DFT results

Fe2Ni7O16Si3 in R3m, #160 by r2SCAN -> largest local moment 3.79 μ_B, spontaneous magnetization 0.00 T, magnetic energy difference ΔE = E_other − EFM (lowest-energy other order) -105 meV per magnetic atom
HfIn2O5 in P-3m1, #164 by r2SCAN -> total magnetic moment per atom 0.00 μB per atom
Co3RuY2(21-31) in R-3m, #166 by r2SCAN -> surface energy γ 1.72 J m⁻²
LaYCrO6 in Cc by r2SCAN -> ρ 5.25 g/cm³, formation energy ΔEcp relative to the most competing phases 2 meV per atom, energy of cohesion 6.20 eV per atom